Simulation summary

Ga2NSb [P3m1], at 15 GPa by PET-OMat-S (machine-learned potential) => lowest zone-centre optic mode frequency (negative when imaginary) 11.39 cm-1
GaCo6Mn5 [Cmmm] by DFT-r2SCAN => bulk modulus K 201 GPa
ordered Mg0.25Zn0.75Te [P-4m2] by vdW-DF-cx => directional harmonic mean hole mass ⟨1/m_h*⟩⁻¹ 0.255 m0, Voigt–Reuss–Hill shear modulus 16.49 GPa, modulus of elasticity (Hill average) 44.10 GPa, elastic stiffness coefficient c11 78.32 GPa, elastic stiffness coefficient c12 22.92 GPa
MnNiZn6 [I4/mmm] by DFT-PBEsol => optical reflectance for 589 nm light 51.46 %, 589 nm refractive index 2.801, imaginary refractive index (589 nm) 2.938, 193 nm refractive index 0.906, imaginary refractive index (193 nm) 2.164